First-principles data

1. Cu₃Ni₂Pt (Cm, monoclinic), (010) surface, 7.8 Å thick film: DFT-HSE06 magnetic moment 0.32 Bohr magnetons per atom
2. Au₂MnMg (Fm-3m, cubic), (110) surface, 9.0 Å thick film: r2SCAN+rVV10 calculated band gap 0.00 eV
3. Cd2HgZn2Te5 (Cm), In substituting for Cd (site 1 of 2), 1 in 6: DFT-r2SCAN lattice parameter a 7.867 Å, b lattice parameter 4.538 Å, lattice parameter c 18.67 Å, average distance from the dopant site to its 4 nearest neighbors 2.886 Å, relative change in volume per atom 1.353 %
4. AgZr₄ (I4/mmm, tetragonal), point defect Au_Ag, sublattice concentration 1/5: OFR2 N(E) within ~0.4 eV of EF 1.020 states/eV per atom
5. IrCo2Pt (R-3m), (11-20) surface, 13.2 Å film: PET-OMat-S (machine-learned potential) surface formation energy 2.37 J/m²
6. Al₄Fe₈U (C2/m, monoclinic), neutral point defect V_Fe (site 1 of 2), periodic cell with 26 atoms: DFT-PBEsol (remark: doubtful) N(E) within ~0.4 eV of EF 1.155 states/eV per atom, spin polarization near the Fermi level -21.27 %, net μ_spin per cell 17.89 μB, highest spin magnetic moment among all atomic sites 1.694 μB
7. In₃Sc₅N₈ (P4mm, tetragonal), point defect Pb_In (site 2 of 3), doped with 8.33% lead: DFT-PBEsol (remark: doubtful) net μ_spin per cell 0.252 μB, highest spin magnetic moment among all atomic sites 0.024 μB
8. Ag₇Pt₃, (110) surface slab, film thickness ~9 Å, {111}-oriented with respect to the parent cubic axes, Hg in place of the outermost Ag: DFT-PBEsol mean nearest-neighbour distance 2.759 Å, z_max − z_min of the atomic positions 8.263 Å, shortest interatomic distance between a substituted site and the remainder of the film 2.693 Å
9. MgTi3O6, (11-20) film, about 8 Å thick (on the ordered crystal's own axes), with Se for the outermost O: HISS electron affinity 4.74 eV
10. Zr4InN2 (Cmcm), neutral N vacancy, 28-atom cell: DFT-HSE06 N(E) within ~0.4 eV of EF 0.365 states/eV per atom
11. Y₂Mg₉Sr (R-3m, rhombohedral), neutral point defect Mg_Y, 48-atom supercell, elemental reference states: DFT (LDA) (remark: doubtful: it includes the strain energy of another functional's geometry) formation energy 0.42 eV
12. GeSi5 (C222), neutral Si vacancy (site 1 of 7), 48-atom cell: MS-PBEl calculated highest occupied to lowest unoccupied eigenvalue gap 0.000 eV
13. AlAg₄Au (Cmmm, orthorhombic), (100) surface, 7.8 Å thick film: WC surface formation energy 1.31 J/m²
14. Ti₆CN₂ (P4₂/mnm, tetragonal), point defect As_N, sublattice concentration 1/8: DFT-PBEsol substitutional energy 4.73 eV
15. In₃Ni₂ (P-3m1, trigonal), point defect Ta_Ni, sublattice concentration 1/12: DFT-r2SCAN N(E) within ~0.4 eV of EF 0.390 states/eV per atom
16. GaCrTaC (P-6m2, hexagonal), point defect W_Ta, sublattice concentration 1/8: DFT-PBEsol N(E) within ~0.4 eV of EF 0.699 states/eV per atom, net μ_spin per cell 0.000 μB, highest spin magnetic moment among all atomic sites 0.000 μB
17. Ag₃AuBa₃ (C2/m, monoclinic), (001) surface, 15.9 Å thick film: DFT-PBEsol surface formation energy 0.52 J/m²
18. CrGeO₄ (I4₁md, tetragonal), (110) surface, 4.4 Å thick film: DFT-HSE06 (remark: doubtful: it includes the strain energy of another functional's geometry) surface formation energy 1.07 J/m²
19. Ru4GeSi3 (P4/mmm), (110) surface, 10.4 Å film: DFT-HSE06 calculated band gap 0.00 eV
20. MnCaCl₆ (C2, monoclinic), 2D sheet, 2L: DFT (LDA) calculated band gap 1.31 eV
21. GaInB₂As₄ (P1, triclinic), (010) surface, 5.5 Å thick film: BEEF-vdW E_vac − E_VBM 5.31 eV
22. Sb₄STe₅, point defect P_Te (site 3 of 3) in a sheet, sublattice concentration 1/10: DFT-PBEsol lattice parameter a 4.114 Å, b lattice parameter 7.147 Å, z_max − z_min of the atomic positions 7.290 Å, average distance from the dopant site to its 6 nearest neighbors 2.865 Å, relative change in area per atom -2.170 %
23. CaScAu4Al2 (R-3m), neutral Sc-on-Ca antisite, 32-atom cell, from the pure elements: MACE-MPA-0 (machine-learned potential) formation energy -0.22 eV
24. PdTa₂S₆ (C2/m, monoclinic), point defect Te_S (site 2 of 3), sublattice concentration 1/18: HSE06+D3(BJ) substitutional energy 1.28 eV